Calculated properties

DFT (r2SCAN) gives CaCdLi [Pnma] a calculated density of 3.42 g/cm³, a formation energy with respect to competing phases of 12 meV per atom, a cohesive energy of 1.82 eV per atom and a DOS at E_F of 0.65 per eV per atom. r2SCAN, for one domain at 0 K gives B2K3Nb3O12 [P31m] a magnitude of d_33 along [001] of 36.8 pC/N. LDA, for one domain at 0 K gives K2W4O13 [P6] a magnitude of d_33 along [001] of 48.7 pC/N. r2SCAN+rVV10 gives CdK4Pb2Zn [C2/m] an atomic volume of 36 Å³/atom.